Computed values

Crystal; Space group; System; Method; Remark; Result
Sr5Si2As; I4/mcm; neutral Si vacancy, 32-atom cell; DFT-LDA; -; density of states within about 0.4 eV of the Fermi level 0.451 states/eV per atom
FeLiN; Pmn21; (100)-oriented surface, 5.7-Å-thick slab; DFT-LDA; -; work function 3.4 eV
wurtsalt N2ZnZr; -; Ge dopant on a N site (6-fold site), 1 of 18 replaced; HISS; -; "calculated widest gap near the Fermi level 1.295 eV; calculated gap between filled and empty levels 1.295 eV; net spin moment of the cell 1 μB; largest spin moment on one atom 0.279 μB"
BaPtGa; P4/nmm; -; HSE06 hybrid DFT; doubtful: it includes the strain energy of another functional's geometry; energy of formation -0.8 eV/atom